Mg2ZnO3 [P-3m1], temperature: 300, mass of: Zn, mass: 24.3 / Boltzmann equation in r2SCAN, with Zn's mass set to 24.3 / share of the lattice thermal conductivity that is tunnelling between modes at 300 K by the Boltzmann equation in r2SCAN, with one element's mass changed 2.87 % / share of the heat-carrying phonons' scattering that is by four-phonon collisions at 300 K by the Boltzmann equation in r2SCAN, with one element's mass changed 11.8 % / free path beyond which half of the heat is carried at 300 K by the Boltzmann equation in r2SCAN, with one element's mass changed 20.5 nm / lattice thermal conductivity along a at 300 K by the Boltzmann equation in r2SCAN, with one element's mass changed 25.34 W/(m K) / lattice thermal conductivity along b at 300 K by the Boltzmann equation in r2SCAN, with one element's mass changed 25.34 W/(m K) / lattice thermal conductivity along c at 300 K by the Boltzmann equation in r2SCAN, with one element's mass changed 20.92 W/(m K)
gamma-Mg2GeO4, temperature: 300, mass of: Mg, mass: 58.7 / Boltzmann equation in r2SCAN, with Mg's mass set to 58.7 / share of the lattice thermal conductivity that is tunnelling between modes at 300 K by the Boltzmann equation in r2SCAN, with one element's mass changed 1.69 % / share of the heat-carrying phonons' scattering that is by four-phonon collisions at 300 K by the Boltzmann equation in r2SCAN, with one element's mass changed 3.3 % / free path beyond which half of the heat is carried at 300 K by the Boltzmann equation in r2SCAN, with one element's mass changed 158.1 nm / lattice thermal conductivity along a at 300 K by the Boltzmann equation in r2SCAN, with one element's mass changed 29.61 W/(m K) / lattice thermal conductivity along b at 300 K by the Boltzmann equation in r2SCAN, with one element's mass changed 29.61 W/(m K) / lattice thermal conductivity along c at 300 K by the Boltzmann equation in r2SCAN, with one element's mass changed 29.61 W/(m K)
Ga3Rh5O12 [R3], temperature: 300, mass of: Ga, mass: 102.9 / Boltzmann equation in r2SCAN, with Ga's mass set to 102.9 / share of the lattice thermal conductivity that is tunnelling between modes at 300 K by the Boltzmann equation in r2SCAN, with one element's mass changed 1.42 % / share of the heat-carrying phonons' scattering that is by four-phonon collisions at 300 K by the Boltzmann equation in r2SCAN, with one element's mass changed 4.1 % / free path beyond which half of the heat is carried at 300 K by the Boltzmann equation in r2SCAN, with one element's mass changed 155.8 nm / lattice thermal conductivity along a at 300 K by the Boltzmann equation in r2SCAN, with one element's mass changed 21.56 W/(m K) / lattice thermal conductivity along b at 300 K by the Boltzmann equation in r2SCAN, with one element's mass changed 21.56 W/(m K) / lattice thermal conductivity along c at 300 K by the Boltzmann equation in r2SCAN, with one element's mass changed 21.81 W/(m K)
BeAl2SiN4 [I-4], temperature: 300, grain: 20, mass of: Be, mass: 27.0 / Boltzmann equation in r2SCAN, with Be's mass set to 27 / share of the lattice thermal conductivity that is tunnelling between modes at 300 K by the Boltzmann equation in r2SCAN, with one element's mass changed 0.00 % / share of the heat-carrying phonons' scattering that is by four-phonon collisions at 300 K by the Boltzmann equation in r2SCAN, with one element's mass changed 2.0 % / free path beyond which half of the heat is carried at 300 K by the Boltzmann equation in r2SCAN, with one element's mass changed 118.2 nm / lattice thermal conductivity along a at 300 K by the Boltzmann equation in r2SCAN, with one element's mass changed 84.82 W/(m K) / lattice thermal conductivity along b at 300 K by the Boltzmann equation in r2SCAN, with one element's mass changed 84.82 W/(m K) / lattice thermal conductivity along c at 300 K by the Boltzmann equation in r2SCAN, with one element's mass changed 76.81 W/(m K)
AlSiCN [R3m], temperature: 300, grain: 20, mass of: C, mass: 14.0 / Boltzmann equation in r2SCAN, with C's mass set to 14 / share of the lattice thermal conductivity that is tunnelling between modes at 300 K by the Boltzmann equation in r2SCAN, with one element's mass changed 0.22 % / share of the heat-carrying phonons' scattering that is by four-phonon collisions at 300 K by the Boltzmann equation in r2SCAN, with one element's mass changed 1.5 % / free path beyond which half of the heat is carried at 300 K by the Boltzmann equation in r2SCAN, with one element's mass changed 204.7 nm / lattice thermal conductivity along a at 300 K by the Boltzmann equation in r2SCAN, with one element's mass changed 273.85 W/(m K) / lattice thermal conductivity along b at 300 K by the Boltzmann equation in r2SCAN, with one element's mass changed 273.85 W/(m K) / lattice thermal conductivity along c at 300 K by the Boltzmann equation in r2SCAN, with one element's mass changed 221.12 W/(m K)
CaTa2O4 [Pbcm], temperature: 300, mass of: Ta, mass: 92.9 / Boltzmann equation in r2SCAN, with Ta's mass set to 92.9 / share of the lattice thermal conductivity that is tunnelling between modes at 300 K by the Boltzmann equation in r2SCAN, with one element's mass changed 1.29 % / share of the heat-carrying phonons' scattering that is by four-phonon collisions at 300 K by the Boltzmann equation in r2SCAN, with one element's mass changed 2.9 % / free path beyond which half of the heat is carried at 300 K by the Boltzmann equation in r2SCAN, with one element's mass changed 67.2 nm / lattice thermal conductivity along a at 300 K by the Boltzmann equation in r2SCAN, with one element's mass changed 37.19 W/(m K) / lattice thermal conductivity along b at 300 K by the Boltzmann equation in r2SCAN, with one element's mass changed 11.58 W/(m K) / lattice thermal conductivity along c at 300 K by the Boltzmann equation in r2SCAN, with one element's mass changed 33.40 W/(m K)
AlSbO4 [Cmmm], temperature: 300, mass of: Al, mass: 121.8 / Boltzmann equation in r2SCAN, with Al's mass set to 121.8 / share of the lattice thermal conductivity that is tunnelling between modes at 300 K by the Boltzmann equation in r2SCAN, with one element's mass changed 0.67 % / share of the heat-carrying phonons' scattering that is by four-phonon collisions at 300 K by the Boltzmann equation in r2SCAN, with one element's mass changed 3.6 % / free path beyond which half of the heat is carried at 300 K by the Boltzmann equation in r2SCAN, with one element's mass changed 66.9 nm / lattice thermal conductivity along a at 300 K by the Boltzmann equation in r2SCAN, with one element's mass changed 25.31 W/(m K) / lattice thermal conductivity along b at 300 K by the Boltzmann equation in r2SCAN, with one element's mass changed 39.82 W/(m K) / lattice thermal conductivity along c at 300 K by the Boltzmann equation in r2SCAN, with one element's mass changed 46.51 W/(m K)
PtS [P42/mmc], temperature: 300, mass of: S, mass: 20.0 / Boltzmann equation in r2SCAN, with S's mass set to 20 / share of the lattice thermal conductivity that is tunnelling between modes at 300 K by the Boltzmann equation in r2SCAN, with one element's mass changed 0.19 % / share of the heat-carrying phonons' scattering that is by four-phonon collisions at 300 K by the Boltzmann equation in r2SCAN, with one element's mass changed 7.6 % / free path beyond which half of the heat is carried at 300 K by the Boltzmann equation in r2SCAN, with one element's mass changed 183.8 nm / lattice thermal conductivity along a at 300 K by the Boltzmann equation in r2SCAN, with one element's mass changed 72.41 W/(m K) / lattice thermal conductivity along b at 300 K by the Boltzmann equation in r2SCAN, with one element's mass changed 72.41 W/(m K) / lattice thermal conductivity along c at 300 K by the Boltzmann equation in r2SCAN, with one element's mass changed 69.05 W/(m K)
CaMo2O4 [P-1], temperature: 300, mass of: Ca, mass: 112.0 / Boltzmann equation in r2SCAN, with Ca's mass set to 112 / share of the lattice thermal conductivity that is tunnelling between modes at 300 K by the Boltzmann equation in r2SCAN, with one element's mass changed 1.11 % / share of the heat-carrying phonons' scattering that is by four-phonon collisions at 300 K by the Boltzmann equation in r2SCAN, with one element's mass changed 3.0 % / free path beyond which half of the heat is carried at 300 K by the Boltzmann equation in r2SCAN, with one element's mass changed 64.9 nm / lattice thermal conductivity along a at 300 K by the Boltzmann equation in r2SCAN, with one element's mass changed 16.27 W/(m K) / lattice thermal conductivity along b at 300 K by the Boltzmann equation in r2SCAN, with one element's mass changed 16.13 W/(m K) / lattice thermal conductivity along c at 300 K by the Boltzmann equation in r2SCAN, with one element's mass changed 12.18 W/(m K)
SnSeS [P-3m1], temperature: 300, mass of: S, mass: 79.0 / Boltzmann equation in r2SCAN+rVV10, with S's mass set to 79 / share of the lattice thermal conductivity that is tunnelling between modes at 300 K by the Boltzmann equation in r2SCAN, with one element's mass changed 1.61 % / share of the heat-carrying phonons' scattering that is by four-phonon collisions at 300 K by the Boltzmann equation in r2SCAN, with one element's mass changed 4.4 % / free path beyond which half of the heat is carried at 300 K by the Boltzmann equation in r2SCAN, with one element's mass changed 33.8 nm / lattice thermal conductivity along a at 300 K by the Boltzmann equation in r2SCAN, with one element's mass changed 10.39 W/(m K) / lattice thermal conductivity along b at 300 K by the Boltzmann equation in r2SCAN, with one element's mass changed 10.39 W/(m K) / lattice thermal conductivity along c at 300 K by the Boltzmann equation in r2SCAN, with one element's mass changed 1.03 W/(m K)
Cs3VTe3S [Pnma], temperature: 300, mass of: S, mass: 79.0 / Boltzmann equation in r2SCAN+rVV10, with S's mass set to 79 / share of the lattice thermal conductivity that is tunnelling between modes at 300 K by the Boltzmann equation in r2SCAN, with one element's mass changed 56.00 % / share of the heat-carrying phonons' scattering that is by four-phonon collisions at 300 K by the Boltzmann equation in r2SCAN, with one element's mass changed 24.0 % / free path beyond which half of the heat is carried at 300 K by the Boltzmann equation in r2SCAN, with one element's mass changed 4.1 nm / lattice thermal conductivity along a at 300 K by the Boltzmann equation in r2SCAN, with one element's mass changed 0.19 W/(m K) / lattice thermal conductivity along b at 300 K by the Boltzmann equation in r2SCAN, with one element's mass changed 0.19 W/(m K) / lattice thermal conductivity along c at 300 K by the Boltzmann equation in r2SCAN, with one element's mass changed 0.20 W/(m K)
La3YSn4O14 [R-3m], temperature: 300, mass of: Y, mass: 20.0 / Boltzmann equation in r2SCAN, with Y's mass set to 20 / share of the lattice thermal conductivity that is tunnelling between modes at 300 K by the Boltzmann equation in r2SCAN, with one element's mass changed 25.00 % / share of the heat-carrying phonons' scattering that is by four-phonon collisions at 300 K by the Boltzmann equation in r2SCAN, with one element's mass changed 31.0 % / free path beyond which half of the heat is carried at 300 K by the Boltzmann equation in r2SCAN, with one element's mass changed 27.4 nm / lattice thermal conductivity along a at 300 K by the Boltzmann equation in r2SCAN, with one element's mass changed 1.80 W/(m K) / lattice thermal conductivity along b at 300 K by the Boltzmann equation in r2SCAN, with one element's mass changed 1.80 W/(m K) / lattice thermal conductivity along c at 300 K by the Boltzmann equation in r2SCAN, with one element's mass changed 3.32 W/(m K)
Ru3IrHgSb9Te3 [R3], temperature: 300, mass of: Hg, mass: 300.0 / Boltzmann equation in r2SCAN, with Hg's mass set to 300 / share of the lattice thermal conductivity that is tunnelling between modes at 300 K by the Boltzmann equation in r2SCAN, with one element's mass changed 2.20 % / share of the heat-carrying phonons' scattering that is by four-phonon collisions at 300 K by the Boltzmann equation in r2SCAN, with one element's mass changed 8.2 % / free path beyond which half of the heat is carried at 300 K by the Boltzmann equation in r2SCAN, with one element's mass changed 60.3 nm / lattice thermal conductivity along a at 300 K by the Boltzmann equation in r2SCAN, with one element's mass changed 4.73 W/(m K) / lattice thermal conductivity along b at 300 K by the Boltzmann equation in r2SCAN, with one element's mass changed 4.73 W/(m K) / lattice thermal conductivity along c at 300 K by the Boltzmann equation in r2SCAN, with one element's mass changed 5.07 W/(m K)
ZnBeO2 [I-42d], temperature: 300, mass of: Be, mass: 65.4 / Boltzmann equation in r2SCAN, with Be's mass set to 65.4 / share of the lattice thermal conductivity that is tunnelling between modes at 300 K by the Boltzmann equation in r2SCAN, with one element's mass changed 1.36 % / share of the heat-carrying phonons' scattering that is by four-phonon collisions at 300 K by the Boltzmann equation in r2SCAN, with one element's mass changed 4.5 % / free path beyond which half of the heat is carried at 300 K by the Boltzmann equation in r2SCAN, with one element's mass changed 138.7 nm / lattice thermal conductivity along a at 300 K by the Boltzmann equation in r2SCAN, with one element's mass changed 31.67 W/(m K) / lattice thermal conductivity along b at 300 K by the Boltzmann equation in r2SCAN, with one element's mass changed 31.67 W/(m K) / lattice thermal conductivity along c at 300 K by the Boltzmann equation in r2SCAN, with one element's mass changed 25.96 W/(m K)
Li2CeP2 [P-3m1], temperature: 300, grain: 50, mass of: Ce, mass: 232.0 / Boltzmann equation in r2SCAN+rVV10, with Ce's mass set to 232 / share of the lattice thermal conductivity that is tunnelling between modes at 300 K by the Boltzmann equation in r2SCAN, with one element's mass changed 0.98 % / share of the heat-carrying phonons' scattering that is by four-phonon collisions at 300 K by the Boltzmann equation in r2SCAN, with one element's mass changed 4.6 % / free path beyond which half of the heat is carried at 300 K by the Boltzmann equation in r2SCAN, with one element's mass changed 91.3 nm / lattice thermal conductivity along a at 300 K by the Boltzmann equation in r2SCAN, with one element's mass changed 10.75 W/(m K) / lattice thermal conductivity along b at 300 K by the Boltzmann equation in r2SCAN, with one element's mass changed 10.75 W/(m K) / lattice thermal conductivity along c at 300 K by the Boltzmann equation in r2SCAN, with one element's mass changed 6.20 W/(m K)
ZnGeN2 [Pmc21], temperature: 300, grain: 20, mass of: Ge, mass: 118.7 / Boltzmann equation in r2SCAN, with Ge's mass set to 118.7 / share of the lattice thermal conductivity that is tunnelling between modes at 300 K by the Boltzmann equation in r2SCAN, with one element's mass changed 0.00 % / share of the heat-carrying phonons' scattering that is by four-phonon collisions at 300 K by the Boltzmann equation in r2SCAN, with one element's mass changed 4.0 % / free path beyond which half of the heat is carried at 300 K by the Boltzmann equation in r2SCAN, with one element's mass changed 365.4 nm / lattice thermal conductivity along a at 300 K by the Boltzmann equation in r2SCAN, with one element's mass changed 86.90 W/(m K) / lattice thermal conductivity along b at 300 K by the Boltzmann equation in r2SCAN, with one element's mass changed 59.86 W/(m K) / lattice thermal conductivity along c at 300 K by the Boltzmann equation in r2SCAN, with one element's mass changed 77.94 W/(m K)
RaPo [Fm-3m], temperature: 300, mass of: Po, mass: 127.6 / Boltzmann equation in r2SCAN, with Po's mass set to 127.6 / share of the lattice thermal conductivity that is tunnelling between modes at 300 K by the Boltzmann equation in r2SCAN, with one element's mass changed 0.53 % / share of the heat-carrying phonons' scattering that is by four-phonon collisions at 300 K by the Boltzmann equation in r2SCAN, with one element's mass changed 17.6 % / free path beyond which half of the heat is carried at 300 K by the Boltzmann equation in r2SCAN, with one element's mass changed 31.5 nm / lattice thermal conductivity along a at 300 K by the Boltzmann equation in r2SCAN, with one element's mass changed 4.42 W/(m K) / lattice thermal conductivity along b at 300 K by the Boltzmann equation in r2SCAN, with one element's mass changed 4.42 W/(m K) / lattice thermal conductivity along c at 300 K by the Boltzmann equation in r2SCAN, with one element's mass changed 4.42 W/(m K)
ZnBe2Se3 [Cc], temperature: 300, grain: 20, mass of: Zn, mass: 9.0 / Boltzmann equation in r2SCAN+rVV10, with Zn's mass set to 9 / share of the lattice thermal conductivity that is tunnelling between modes at 300 K by the Boltzmann equation in r2SCAN, with one element's mass changed 0.54 % / share of the heat-carrying phonons' scattering that is by four-phonon collisions at 300 K by the Boltzmann equation in r2SCAN, with one element's mass changed 8.3 % / free path beyond which half of the heat is carried at 300 K by the Boltzmann equation in r2SCAN, with one element's mass changed 185.5 nm / lattice thermal conductivity along a at 300 K by the Boltzmann equation in r2SCAN, with one element's mass changed 50.38 W/(m K) / lattice thermal conductivity along b at 300 K by the Boltzmann equation in r2SCAN, with one element's mass changed 45.49 W/(m K) / lattice thermal conductivity along c at 300 K by the Boltzmann equation in r2SCAN, with one element's mass changed 49.83 W/(m K)
CsVN2 [Fd-3m], temperature: 300, mass of: Cs, mass: 265.8 / Boltzmann equation in r2SCAN, with Cs's mass set to 265.8 / share of the lattice thermal conductivity that is tunnelling between modes at 300 K by the Boltzmann equation in r2SCAN, with one element's mass changed 13.09 % / share of the heat-carrying phonons' scattering that is by four-phonon collisions at 300 K by the Boltzmann equation in r2SCAN, with one element's mass changed 14.4 % / free path beyond which half of the heat is carried at 300 K by the Boltzmann equation in r2SCAN, with one element's mass changed 6.1 nm / lattice thermal conductivity along a at 300 K by the Boltzmann equation in r2SCAN, with one element's mass changed 8.29 W/(m K) / lattice thermal conductivity along b at 300 K by the Boltzmann equation in r2SCAN, with one element's mass changed 8.29 W/(m K) / lattice thermal conductivity along c at 300 K by the Boltzmann equation in r2SCAN, with one element's mass changed 8.29 W/(m K)
Ge3SiO8 [Cmmm], temperature: 300, mass of: Si, mass: 47.9 / Boltzmann equation in r2SCAN, with Si's mass set to 47.9 / share of the lattice thermal conductivity that is tunnelling between modes at 300 K by the Boltzmann equation in r2SCAN, with one element's mass changed 1.23 % / share of the heat-carrying phonons' scattering that is by four-phonon collisions at 300 K by the Boltzmann equation in r2SCAN, with one element's mass changed 2.3 % / free path beyond which half of the heat is carried at 300 K by the Boltzmann equation in r2SCAN, with one element's mass changed 63.1 nm / lattice thermal conductivity along a at 300 K by the Boltzmann equation in r2SCAN, with one element's mass changed 38.63 W/(m K) / lattice thermal conductivity along b at 300 K by the Boltzmann equation in r2SCAN, with one element's mass changed 34.60 W/(m K) / lattice thermal conductivity along c at 300 K by the Boltzmann equation in r2SCAN, with one element's mass changed 52.22 W/(m K)
CdAl2GeP4 [I-42m], temperature: 300, mass of: Ge, mass: 28.1 / Boltzmann equation in r2SCAN, with Ge's mass set to 28.1 / share of the lattice thermal conductivity that is tunnelling between modes at 300 K by the Boltzmann equation in r2SCAN, with one element's mass changed 0.47 % / share of the heat-carrying phonons' scattering that is by four-phonon collisions at 300 K by the Boltzmann equation in r2SCAN, with one element's mass changed 7.2 % / free path beyond which half of the heat is carried at 300 K by the Boltzmann equation in r2SCAN, with one element's mass changed 360.3 nm / lattice thermal conductivity along a at 300 K by the Boltzmann equation in r2SCAN, with one element's mass changed 21.82 W/(m K) / lattice thermal conductivity along b at 300 K by the Boltzmann equation in r2SCAN, with one element's mass changed 21.82 W/(m K) / lattice thermal conductivity along c at 300 K by the Boltzmann equation in r2SCAN, with one element's mass changed 20.81 W/(m K)
MgCdZn2Sb4 [P21], temperature: 300, mass of: Cd, mass: 65.4 / Boltzmann equation in r2SCAN, with Cd's mass set to 65.4 / share of the lattice thermal conductivity that is tunnelling between modes at 300 K by the Boltzmann equation in r2SCAN, with one element's mass changed 7.27 % / share of the heat-carrying phonons' scattering that is by four-phonon collisions at 300 K by the Boltzmann equation in r2SCAN, with one element's mass changed 8.4 % / free path beyond which half of the heat is carried at 300 K by the Boltzmann equation in r2SCAN, with one element's mass changed 82.9 nm / lattice thermal conductivity along a at 300 K by the Boltzmann equation in r2SCAN, with one element's mass changed 1.94 W/(m K) / lattice thermal conductivity along b at 300 K by the Boltzmann equation in r2SCAN, with one element's mass changed 1.91 W/(m K) / lattice thermal conductivity along c at 300 K by the Boltzmann equation in r2SCAN, with one element's mass changed 1.72 W/(m K)
Be7GeN6 [C222], temperature: 300, mass of: Ge, mass: 28.1 / Boltzmann equation in r2SCAN, with Ge's mass set to 28.1 / share of the lattice thermal conductivity that is tunnelling between modes at 300 K by the Boltzmann equation in r2SCAN, with one element's mass changed 1.14 % / share of the heat-carrying phonons' scattering that is by four-phonon collisions at 300 K by the Boltzmann equation in r2SCAN, with one element's mass changed 2.5 % / free path beyond which half of the heat is carried at 300 K by the Boltzmann equation in r2SCAN, with one element's mass changed 75.0 nm / lattice thermal conductivity along a at 300 K by the Boltzmann equation in r2SCAN, with one element's mass changed 41.28 W/(m K) / lattice thermal conductivity along b at 300 K by the Boltzmann equation in r2SCAN, with one element's mass changed 48.88 W/(m K) / lattice thermal conductivity along c at 300 K by the Boltzmann equation in r2SCAN, with one element's mass changed 45.31 W/(m K)
AgGaSi2P4 [I-4], temperature: 300, grain: 50, mass of: Si, mass: 72.6 / Boltzmann equation in r2SCAN, with Si's mass set to 72.6 / share of the lattice thermal conductivity that is tunnelling between modes at 300 K by the Boltzmann equation in r2SCAN, with one element's mass changed 0.37 % / share of the heat-carrying phonons' scattering that is by four-phonon collisions at 300 K by the Boltzmann equation in r2SCAN, with one element's mass changed 9.5 % / free path beyond which half of the heat is carried at 300 K by the Boltzmann equation in r2SCAN, with one element's mass changed 350.1 nm / lattice thermal conductivity along a at 300 K by the Boltzmann equation in r2SCAN, with one element's mass changed 20.79 W/(m K) / lattice thermal conductivity along b at 300 K by the Boltzmann equation in r2SCAN, with one element's mass changed 20.79 W/(m K) / lattice thermal conductivity along c at 300 K by the Boltzmann equation in r2SCAN, with one element's mass changed 19.29 W/(m K)
2H-WTe2 [P63/mmc], temperature: 300, mass of: Te, mass: 111.4 / Boltzmann equation in r2SCAN+rVV10, with Te's mass set to 111.4 (remark: relaxed again to a c axis 7% shorter than its try's) / share of the lattice thermal conductivity that is tunnelling between modes at 300 K by the Boltzmann equation in r2SCAN, with one element's mass changed 0.00 % / share of the heat-carrying phonons' scattering that is by four-phonon collisions at 300 K by the Boltzmann equation in r2SCAN, with one element's mass changed 4.0 % / free path beyond which half of the heat is carried at 300 K by the Boltzmann equation in r2SCAN, with one element's mass changed 112.1 nm / lattice thermal conductivity along a at 300 K by the Boltzmann equation in r2SCAN, with one element's mass changed 27.63 W/(m K) / lattice thermal conductivity along b at 300 K by the Boltzmann equation in r2SCAN, with one element's mass changed 27.63 W/(m K) / lattice thermal conductivity along c at 300 K by the Boltzmann equation in r2SCAN, with one element's mass changed 2.44 W/(m K)
2H-LiTaSe2, temperature: 300, mass of: Li, mass: 1.0 / Boltzmann equation in r2SCAN+rVV10, with Li's mass set to 1 / share of the lattice thermal conductivity that is tunnelling between modes at 300 K by the Boltzmann equation in r2SCAN, with one element's mass changed 0.46 % / share of the heat-carrying phonons' scattering that is by four-phonon collisions at 300 K by the Boltzmann equation in r2SCAN, with one element's mass changed 4.3 % / free path beyond which half of the heat is carried at 300 K by the Boltzmann equation in r2SCAN, with one element's mass changed 58.2 nm / lattice thermal conductivity along a at 300 K by the Boltzmann equation in r2SCAN, with one element's mass changed 16.69 W/(m K) / lattice thermal conductivity along b at 300 K by the Boltzmann equation in r2SCAN, with one element's mass changed 16.69 W/(m K) / lattice thermal conductivity along c at 300 K by the Boltzmann equation in r2SCAN, with one element's mass changed 5.13 W/(m K)
PbRh2O4 [P21/m], temperature: 300, mass of: Pb, mass: 40.0 / Boltzmann equation in r2SCAN, with Pb's mass set to 40 / share of the lattice thermal conductivity that is tunnelling between modes at 300 K by the Boltzmann equation in r2SCAN, with one element's mass changed 3.08 % / share of the heat-carrying phonons' scattering that is by four-phonon collisions at 300 K by the Boltzmann equation in r2SCAN, with one element's mass changed 10.9 % / free path beyond which half of the heat is carried at 300 K by the Boltzmann equation in r2SCAN, with one element's mass changed 26.2 nm / lattice thermal conductivity along a at 300 K by the Boltzmann equation in r2SCAN, with one element's mass changed 18.83 W/(m K) / lattice thermal conductivity along b at 300 K by the Boltzmann equation in r2SCAN, with one element's mass changed 20.03 W/(m K) / lattice thermal conductivity along c at 300 K by the Boltzmann equation in r2SCAN, with one element's mass changed 5.06 W/(m K)
BeSiN2 [P-4m2], temperature: 300, mass of: Si, mass: 72.6 / Boltzmann equation in r2SCAN, with Si's mass set to 72.6 / share of the lattice thermal conductivity that is tunnelling between modes at 300 K by the Boltzmann equation in r2SCAN, with one element's mass changed 0.03 % / share of the heat-carrying phonons' scattering that is by four-phonon collisions at 300 K by the Boltzmann equation in r2SCAN, with one element's mass changed 1.4 % / free path beyond which half of the heat is carried at 300 K by the Boltzmann equation in r2SCAN, with one element's mass changed 201.7 nm / lattice thermal conductivity along a at 300 K by the Boltzmann equation in r2SCAN, with one element's mass changed 228.14 W/(m K) / lattice thermal conductivity along b at 300 K by the Boltzmann equation in r2SCAN, with one element's mass changed 228.14 W/(m K) / lattice thermal conductivity along c at 300 K by the Boltzmann equation in r2SCAN, with one element's mass changed 103.11 W/(m K)
GaAl(BO3)2 [R-3], temperature: 300, grain: 20, mass of: Ga, mass: 45.0 / Boltzmann equation in r2SCAN, with Ga's mass set to 45 / share of the lattice thermal conductivity that is tunnelling between modes at 300 K by the Boltzmann equation in r2SCAN, with one element's mass changed 1.39 % / share of the heat-carrying phonons' scattering that is by four-phonon collisions at 300 K by the Boltzmann equation in r2SCAN, with one element's mass changed 3.2 % / free path beyond which half of the heat is carried at 300 K by the Boltzmann equation in r2SCAN, with one element's mass changed 37.8 nm / lattice thermal conductivity along a at 300 K by the Boltzmann equation in r2SCAN, with one element's mass changed 26.35 W/(m K) / lattice thermal conductivity along b at 300 K by the Boltzmann equation in r2SCAN, with one element's mass changed 26.35 W/(m K) / lattice thermal conductivity along c at 300 K by the Boltzmann equation in r2SCAN, with one element's mass changed 24.62 W/(m K)
GaAl4N5 [R3m], temperature: 300, grain: 20, mass of: Ga, mass: 27.0 / Boltzmann equation in r2SCAN, with Ga's mass set to 27 / share of the lattice thermal conductivity that is tunnelling between modes at 300 K by the Boltzmann equation in r2SCAN, with one element's mass changed 0.00 % / share of the heat-carrying phonons' scattering that is by four-phonon collisions at 300 K by the Boltzmann equation in r2SCAN, with one element's mass changed 2.0 % / free path beyond which half of the heat is carried at 300 K by the Boltzmann equation in r2SCAN, with one element's mass changed 166.2 nm / lattice thermal conductivity along a at 300 K by the Boltzmann equation in r2SCAN, with one element's mass changed 246.72 W/(m K) / lattice thermal conductivity along b at 300 K by the Boltzmann equation in r2SCAN, with one element's mass changed 246.72 W/(m K) / lattice thermal conductivity along c at 300 K by the Boltzmann equation in r2SCAN, with one element's mass changed 209.16 W/(m K)
GaAl3O6 [R3], temperature: 300, grain: 20, mass of: Ga, mass: 27.0 / Boltzmann equation in r2SCAN, with Ga's mass set to 27 / share of the lattice thermal conductivity that is tunnelling between modes at 300 K by the Boltzmann equation in r2SCAN, with one element's mass changed 2.19 % / share of the heat-carrying phonons' scattering that is by four-phonon collisions at 300 K by the Boltzmann equation in r2SCAN, with one element's mass changed 3.1 % / free path beyond which half of the heat is carried at 300 K by the Boltzmann equation in r2SCAN, with one element's mass changed 49.1 nm / lattice thermal conductivity along a at 300 K by the Boltzmann equation in r2SCAN, with one element's mass changed 26.16 W/(m K) / lattice thermal conductivity along b at 300 K by the Boltzmann equation in r2SCAN, with one element's mass changed 26.16 W/(m K) / lattice thermal conductivity along c at 300 K by the Boltzmann equation in r2SCAN, with one element's mass changed 27.36 W/(m K)
Tl2GaTi(AsO4)3 [P213], temperature: 300, mass of: Tl, mass: 23.0 / Boltzmann equation in r2SCAN, with Tl's mass set to 23 / share of the lattice thermal conductivity that is tunnelling between modes at 300 K by the Boltzmann equation in r2SCAN, with one element's mass changed 61.88 % / share of the heat-carrying phonons' scattering that is by four-phonon collisions at 300 K by the Boltzmann equation in r2SCAN, with one element's mass changed 17.3 % / free path beyond which half of the heat is carried at 300 K by the Boltzmann equation in r2SCAN, with one element's mass changed 18.1 nm / lattice thermal conductivity along a at 300 K by the Boltzmann equation in r2SCAN, with one element's mass changed 1.37 W/(m K) / lattice thermal conductivity along b at 300 K by the Boltzmann equation in r2SCAN, with one element's mass changed 1.37 W/(m K) / lattice thermal conductivity along c at 300 K by the Boltzmann equation in r2SCAN, with one element's mass changed 1.37 W/(m K)